tungsten (110) surface with adsorbed N(CH₃)₂, slab cell with a surface area of 1.14 nm² | RPBE//rev-vdW-DF2 | average formation energy ΔE_form per adsorbed species at 0.9 adsorbates/nm², with gaseous CH₄, NH₃ and H₂ as references 1.77 eV | average formation energy ΔE_form per adsorbed species at 1.8 adsorbates/nm², with gaseous CH₄, NH₃ and H₂ as references 1.77 eV | average formation energy ΔE_form per adsorbed species at 2.6 adsorbates/nm², with gaseous CH₄, NH₃ and H₂ as references 1.85 eV | average formation energy ΔE_form per adsorbed species at 3.5 adsorbates/nm², with gaseous CH₄, NH₃ and H₂ as references 1.87 eV | average formation energy ΔE_form per adsorbed species at 5.3 adsorbates/nm², with gaseous CH₄, NH₃ and H₂ as references 2.35 eV
a-InGaZnO (In:Ga:Zn = 4:2:3), In atom (with a share of the trapped electrons; neighbours O at 2.08, 2.13 and 2.17 Å; nearest metal In at 2.84 Å; 1.72 Å from the defect) at an O vacancy (charge 0; the missing O was bonded to 2 In and 2 Zn; nearest metals In at 1.7 Å, In at 2.2 Å, Zn at 2.2 Å, Zn at 2.6 Å and In at 3.4 Å) | r2SCAN meta-GGA (remark: not checked against measurements; a learned potential made the glass; with the core hole its sign may differ) | initial-state contribution to the In 1s binding energy shift from the average over In atoms in the defect-free film 0.27 eV | initial-state chemical shift of the In 1s XPS binding energy from the same atom's defect-free value -0.04 eV